According to r2SCAN, Ti substituting for V (next to 8 V) in V7Co in Im-3m (1 in 28) has a lattice constant a of 5.893 Å, an avg. dopant–NN distance (8 neighbors) of 2.595 Å and a volume change per atom of 0.818 %.
According to PET-OMat-S (machine-learned potential), V3Mo2Pd in #123 (remark: without LO-TO splitting) has a top zone-centre optical mode of 288 cm^-1.
According to PET-OMat-S (machine-learned potential), Ca4GeS5 in I4 has a formation energy per atom of -1.76 eV per atom.
According to AM05, Hf2CBi(11-20) surface in #194 (t_film = 5.1 Å) has an electronic DOS in a window of about ±0.2 eV centered on the Fermi energy of 0.600 states/eV per atom.
At the r2SCAN+rVV10+SOC level, Ge substituting for Si in MgCu2SiTe4 in I-42m (1 in 4) (remark: doubtful: it includes the strain energy of another functional's geometry) shows a substitution energy E_sub of 0.05 eV.
According to PBEsol, iridium substituting for rhodium (Ir_Rh) in Nb6MnRh in #200 (1-in-4 replacement) has an electronic DOS in a window of about ±0.4 eV centered on the Fermi energy of 0.902 states/eV per atom.
At the r2SCAN level, Mg6Pd2Cu in #164 shows a lattice constant a of 4.586 Å and a cell length c of 8.594 Å.
According to optB88-vdW, antimony substituting for selenium (Sb_Se) (site 2 of 6) in HfZr3Se6Te2 in #156 (1-in-24 replacement) has an electronic DOS in a window of about ±0.4 eV centered on the Fermi energy of 0.221 states/eV per atom.
At the vdW-DF2 level, a neutral Sn-on-Ge antisite (next to 3 Si and 1 Sn) in Sn2Si4C3Ge3 in P1 (24-atom cell, from the pure elements) (remark: doubtful: it includes the strain energy of another functional's geometry) shows a formation energy of 1.55 eV.
According to HISS+SOC, HgSnBi2 in #225 has a calculated band-gap energy of 0.00 eV.
According to PBEsol, the (001) surface of GdBi in Fm-3m (15.7 Å film) has a largest atomic spin magnetic moment of 6.787 Bohr magnetons.
At the PBEsol level, a neutral vacant tantalum site (Va_Ta) (site 1 of 2) in HfTa4VC4 in #166 (40 atoms/cell) shows an electronic DOS in a window of about ±0.4 eV centered on the Fermi energy of 0.376 states/eV per atom.
According to PBEsol, zirconium substituting for lanthanum (Zr_La) in Th3P4-type La3Se4 (1-in-12 replacement) has an electronic DOS in a window of about ±0.4 eV centered on the Fermi energy of 0.574 states/eV per atom.
At the HSE06 level, nitrogen substituting for carbon (N_C) (next to 3 Mo and 1 Ta) in TaMoSiC3 in #156 (1-in-12 replacement) (remark: doubtful: the average over energy may be far from the value at the Fermi level itself, and can even change the other way) shows an electronic DOS in a window of about ±0.4 eV centered on the Fermi energy of 0.271 states/eV per atom.
At the HSE06 level, AuAl7 in #225 (remark: doubtful) shows an electronic DOS in a window of about ±0.4 eV centered on the Fermi energy of 0.298 states/eV per atom.
According to HSE06, a neutral vacant copper site (Va_Cu) in Ca3Pt3Cu in #63 (42-atom supercell, referenced to the pure elements) (remark: doubtful: it includes the strain energy of another functional's geometry) has a formation energy of 0.98 eV.
At the LDA level, Co2PdNi6(001) surface in #12 (t_film = 21.3 Å) shows a magnetic moment per atom of 0.84 μ_B/atom.
At the PBEsol level, CsRbCdSnTe4 in #23 shows a volume per atom of 36.5 Å^3/atom.
According to HSE06, indium substituting for lead (In_Pb) (site 2 of 2) in Cs3RbCd2Pb2 in #6 (1-in-8 replacement) has a calculated largest spacing between adjacent energy levels near the Fermi level of 0.406 eV, a calculated E_LUMO − E_HOMO of 0.406 eV, a net μ_spin per cell of 1 Bohr magnetons and a largest atomic spin magnetic moment of 0.134 Bohr magnetons.
According to HSE12s, cadmium substituting for indium (Cd_In) (6-fold site) in LaPdIn4 in #11 (1-in-16 replacement) has an electronic DOS in a window of about ±0.4 eV centered on the Fermi energy of 0.295 states/eV per atom.
At the HSE06 level, CsLiMgS2 in #119 shows a volume per atom of 25.0 Å^3/atom.
According to r2SCAN+rVV10, the (11-20) surface of W4C3 in R-3m (6.0 Å film) has a surface energy of 2.87 J m-2.
According to HSE06, Co6Al5CdSi3 in #12 (close dopant pair) has an electronic DOS in a window of about ±0.4 eV centered on the Fermi energy of 0.455 states/eV per atom.
At the HSEsol level, a freestanding sheet of Si2Se in #63 (2L) shows an ionization potential of 5.10 eV.
At the N12 level, Ni6AuAg3Sn2 in P3m1 shows a formation energy per atom of 0.00 eV per atom.
At the r2SCAN+D3(BJ) level, Cd substituting for Sn (site 3 of 3) in Sr2MgPt2Sn3 in Cm (1 in 12) shows a substitution energy E_sub of 0.72 eV.
According to HSE06, a neutral vacant indium site (Va_In) (site 3 of 3) in In5GaP6 in #21 (24 atoms/cell) has a calculated largest spacing between adjacent energy levels near the Fermi level of 1.153 eV and a calculated E_LUMO − E_HOMO of 0.000 eV.
At the r2SCAN+SOC level, Nb7Rh6 in #166 (remark: doubtful: it includes the strain energy of another functional's geometry) shows a formation energy per atom of -0.42 eV per atom.
At the HSE06 level, P substituting for S (site 4 of 4) in RbIn5S8 in C2/m (1 in 16) (remark: doubtful) shows a calculated largest spacing between adjacent energy levels near the Fermi level of 1.078 eV.
At the HSEsol level, AgAl(100) surface in #12 (t_film = 4.1 Å) shows a work function Φ of 4.33 eV.
At the rev-vdW-DF2 level, a neutral carbon antisite on the boron site (C_B) (next to 2 B and 1 C) in LuB2C in #55 (32 atoms/cell) shows an electronic DOS in a window of about ±0.4 eV centered on the Fermi energy of 0.188 states/eV per atom.
According to HSE06, LaScO2S in Cmcm has a volume per atom of 17.2 Å^3/atom.